Within DFT-r2SCAN, HfTi2N (Cmmm) is found to have a maximum phonon energy of 81 meV.
Within PBEsol on HSE06 bands, electron carriers in luzonite-type In0.25Ga0.75P (P-43m) is found to have a maximum phonon energy of 47 meV.
Within DFT-r2SCAN, Y4ZnTe3 (Cmmm) is found to have a maximum phonon energy of 23 meV.
Ca3Ni6PdB2 (R-3m) was studied in DFT-r2SCAN, where its maximum phonon energy equals 78 meV.
Sr3Ta4O12 (Im-3) was studied in DFT-r2SCAN, where its maximum phonon energy equals 110 meV.
V7Si (I4/mmm) was studied in DFT-r2SCAN, where its maximum phonon energy equals 45 meV.
Within PBEsol on HSE06 bands, electrons in InAlN2 (Pmc21) is found to have a maximum phonon energy of 100 meV.
B2 YAu was studied in DFT-r2SCAN, where its maximum phonon energy equals 22 meV.
Within DFT-r2SCAN, La3In4Ge (I4/mcm) is found to have a maximum phonon energy of 21 meV.
PrZn2Al2 (I4/mmm) was studied in DFT-r2SCAN, where its maximum phonon energy equals 36 meV.
Within DFT-r2SCAN, PrRhIn (P-62m) is found to have a maximum phonon energy of 22 meV.
Within PBEsol on HSE06 bands, electron carriers in ordered Mg0.125Zn0.875Se (F-43m) is found to have a maximum phonon energy of 39 meV.
Within PBEsol on HSE06 bands with spin–orbit coupling, free holes in chalcopyrite MgGeP2 is found to have a maximum phonon energy of 51 meV.
CaPd2Al3 (P6/mmm) was studied in DFT-r2SCAN, where its maximum phonon energy equals 47 meV.
Nb3Ru5B2 (P4/mbm) was studied in DFT-r2SCAN, where its maximum phonon energy equals 84 meV.
Ti3N (P6_322) was studied in DFT-r2SCAN, where its maximum phonon energy equals 73 meV.